formula & symmetry & system & measured & method & remark & result \\
\hline
ordered Si₃Sn₁.₅Ge₀.₅C & P3, No. 143 & - & - & PET-MAD-S 1.6 (machine-learned potential) & - & B0 93 GPa \\
AlN & - & - & band gap 6.2 eV (wurtzite, 298 K) & PBE+D3 & - & calculated Eg 4.50 eV \\
ordered MgGe₀.₅Si₀.₅N₂ & P2₁, No. 4 & Si-site Ga, substituted fraction x = 1/4 & - & r2SCAN+rVV10 & - & net spin magnetisation per cell 0.995 μ_B; max. atomic spin moment ms 0.175 μ_B \\
arsenopyrite (FeAsS) & - & - & band gap 0.78 eV & HSE06 & - & calculated Eg 1.53 eV \\
GeSi7 & Pm & neutral Si vacancy (site 5 of 7), 32-atom cell & - & SCAN & doubtful: the moment doesn't fit the electron count, so bands are partly filled on this k-mesh & calculated energy gap between occupied and unoccupied states 0.000 eV \\
Pb4SnSe5 & I4/mmm & (100) surface, 4.4 Å film & - & r²SCAN & doubtful: it includes the strain energy of another functional's geometry & surface energy σ 0.23 J/m² \\
ordered Mg₀.₅Zn₁.₅Cd₃In₃ & P1, No. 1 & - & - & PET-OMat-S (machine-learned potential) & doubtful: the cell and its end members may not have kept one structure & E_mix (ref. Mg₂Cd₃In₃ and Zn₂Cd₃In₃, both Cm) 1.956 meV/atom \\
WMoN2 & P3m1 & (11-20) surface, 7.3 Å film & - & PBEsol & - & E_vac − EF 4.25 eV \\
BeGeAs₂ & R3m, No. 160 & - & - & PET-MAD-S 1.6 (machine-learned potential) & - & lowest ω_opt(Γ) (< 0 if imaginary) 74.52 1/cm \\
rammelsbergite (NiAs2) & Pnnm & (001) surface, 8.9 Å film & - & r²SCAN & - & surface energy σ 1.15 J/m² \\
AlBN₂ & R3m, No. 160 & (112̄0) face, 5.7 Å thick layer & - & HSE03 & - & valence band maximum below the vacuum level 5.87 eV \\
chalcopyrite MgSiP2 & I-42d & - & - & LDA & - & B0 78 GPa \\
ordered LiTa₀.₅Nb₀.₅O₃ & R3, No. 146 & - & - & PET-MAD-S 1.6 (machine-learned potential) & - & atomic volume 10.5 Å³/atom \\
AlP & I4̄m2, No. 119 & P-site Si, 1-in-27 doping, with -0.8% equibiaxial strain parallel to (001) & - & PBE & - & unit-cell edge length a 3.866 Å; c lattice constant 5.587 Å; mean distance between the dopant and its 4 nearest neighbours 2.430 Å; per-atom volume change ΔV/V0 0.576 % \\
TaHf₂C₃ & Immm, No. 71 & neutral C-site vacancy (site 1 of 2), relative to the pure elements, supercell of 30 atoms & - & PBEsol & - & energy of formation 1.08 eV \\
thortveitite-type In₂Si₂O₇ & - & neutral Si-site vacancy, relative to the pure elements, supercell of 33 atoms & - & PBE & - & energy of formation 14.93 eV \\